Calculated properties

OH-terminated m-HfO2(-111) (terminal OH: 2.3 nm⁻², bridging OH: 2.3 nm⁻²), C atom (in C8H19N2OW; bonded to 3 H and C; one of 6 alike) of the adsorbed product of the step O-W(NtBu)2(NMe2)* + H2O → O-W(NtBu)2(OH)* + HNMe2 (earlier: W(NtBu)2(NMe2)2 binds at O-H and loses NMe2 as HNMe2), coverage 0.76 per nm² by r2SCAN on r2SCAN+rVV10 geometries (remark: the product may have lower forms) => Q_Bader of C (ground state) -0.02 e, atoms-in-molecules (AIM) charge on C with the core vacancy present and its charge counted -1.11 e, screening electrons gained by the adsorbate with the core hole (Bader count, which overstates charge transfer) 0.17, highest minus lowest initial-state C 1s core-level shift (CLS) among like atoms 0.58 eV
bare, unpassivated (-111) surface of the monoclinic polymorph of ZrO2, C atom (bonded to 3 H and N; C-N 1.43 Å; one of 7 alike) of intact adsorbed Sn(NMe2)4, coverage 0.75 per nm² by r2SCAN on r2SCAN+rVV10 geometries => Q_Bader of C (ground state) 0.40 e, atoms-in-molecules (AIM) charge on C with the core vacancy present and its charge counted -0.74 e, screening electrons gained by the adsorbate with the core hole (Bader count, which overstates charge transfer) 0.12, highest minus lowest initial-state C 1s core-level shift (CLS) among like atoms 0.41 eV